r2SCAN meta-GGA run on L12 Pt3Ti finished: shear modulus = 117 GPa, Young's modulus = 306 GPa
r2SCAN meta-GGA run on NiMo9Si6 (space group I-42m) finished: shear modulus = 116 GPa, Young's modulus = 301 GPa
r2SCAN meta-GGA run on Al3CuY2 (space group R-3m) finished: shear modulus = 58 GPa, Young's modulus = 142 GPa
r2SCAN meta-GGA run on Pd2MgCa2 (space group Immm) finished: shear modulus = 26 GPa, Young's modulus = 68 GPa